K₂Ag₂BH₄ (R3m, #160)
functional: r2SCAN+rVV10, for the best-conducting or the mean polarisation
photon energy at which transitions between bands give an ε2 of 1 for the best-conducting or the mean polarisation: 1.31 eV
energy of the lowest plasmon for the best-conducting or the mean polarisation: 1.17 eV

BiO (R-3m)
functional: r2SCAN+rVV10, for the best-conducting or the mean polarisation
photon energy at which transitions between bands give an ε2 of 1 for the best-conducting or the mean polarisation: 1.20 eV
energy of the lowest plasmon for the best-conducting or the mean polarisation: 9.66 eV

ZrTeSe (P3m1, #156)
functional: r2SCAN+D4, for the best-conducting or the mean polarisation
photon energy at which transitions between bands give an ε2 of 1 for the best-conducting or the mean polarisation: 0.63 eV

WOClF (Immm, #71)
functional: r2SCAN+rVV10, for the best-conducting or the mean polarisation
photon energy at which transitions between bands give an ε2 of 1 for the best-conducting or the mean polarisation: 4.16 eV
energy of the lowest plasmon for the best-conducting or the mean polarisation: 3.00 eV

YHCl (R3̄m, #166)
functional: r2SCAN, for the best-conducting or the mean polarisation
photon energy at which transitions between bands give an ε2 of 1 for the best-conducting or the mean polarisation: 0.35 eV

Cs₅Ag₂Cl₄ (I4/mmm, #139)
functional: r2SCAN, for the best-conducting or the mean polarisation
photon energy at which transitions between bands give an ε2 of 1 for the best-conducting or the mean polarisation: 0.98 eV
energy of the lowest plasmon for the best-conducting or the mean polarisation: 2.03 eV

AgGaCl₅ (C2, #5)
functional: r2SCAN+rVV10, for the best-conducting or the mean polarisation
photon energy at which transitions between bands give an ε2 of 1 for the best-conducting or the mean polarisation: 0.32 eV
energy of the lowest plasmon for the best-conducting or the mean polarisation: 2.22 eV

KYI₃ (P6₃22, #182)
functional: r2SCAN+rVV10, for the best-conducting or the mean polarisation
photon energy at which transitions between bands give an ε2 of 1 for the best-conducting or the mean polarisation: 4.81 eV
energy of the lowest plasmon for the best-conducting or the mean polarisation: 1.65 eV

Y₃GeC (Pm3̄m, #221)
functional: r2SCAN+rVV10, for the best-conducting or the mean polarisation
photon energy at which transitions between bands give an ε2 of 1 for the best-conducting or the mean polarisation: 0.54 eV
energy of the lowest plasmon for the best-conducting or the mean polarisation: 10.56 eV

Hg₃TaOF₅ (Cm, #8)
functional: r2SCAN, for the best-conducting or the mean polarisation
photon energy at which transitions between bands give an ε2 of 1 for the best-conducting or the mean polarisation: 0.96 eV
energy of the lowest plasmon for the best-conducting or the mean polarisation: 0.95 eV

Sr₂Cu₃O₅ (Cmmm, #65)
functional: r2SCAN, for the best-conducting or the mean polarisation
photon energy at which transitions between bands give an ε2 of 1 for the best-conducting or the mean polarisation: 1.92 eV
energy of the lowest plasmon for the best-conducting or the mean polarisation: 2.92 eV

ZrCl₃ (P6₃/mcm, #193)
functional: r2SCAN+D4, for the best-conducting or the mean polarisation
photon energy at which transitions between bands give an ε2 of 1 for the best-conducting or the mean polarisation: 0.43 eV

KBaCu₂As₂ (P3̄m1, #164), wavelength: 633, thickness: 10
functional: r2SCAN, for the best-conducting or the mean polarisation
photon energy at which transitions between bands give an ε2 of 1 for the best-conducting or the mean polarisation: 0.49 eV

Li₄AgH₃ (R3̄m, #166)
functional: r2SCAN, for the best-conducting or the mean polarisation
photon energy at which transitions between bands give an ε2 of 1 for the best-conducting or the mean polarisation: 0.48 eV
energy of the lowest plasmon for the best-conducting or the mean polarisation: 2.76 eV

RbSn₂Sb₂ (R3̄m, #166)
functional: r2SCAN+rVV10, for the best-conducting or the mean polarisation
photon energy at which transitions between bands give an ε2 of 1 for the best-conducting or the mean polarisation: 0.41 eV
energy of the lowest plasmon for the best-conducting or the mean polarisation: 11.50 eV

SrGaGe (P6̄m2, #187)
functional: r2SCAN, for the best-conducting or the mean polarisation
photon energy at which transitions between bands give an ε2 of 1 for the best-conducting or the mean polarisation: 0.33 eV
energy of the lowest plasmon for the best-conducting or the mean polarisation: 12.72 eV